{"formula": "Pd2YZn", "sg": "No. 123", "xc": "PBEsol", "E_form [eV/atom]": -0.7}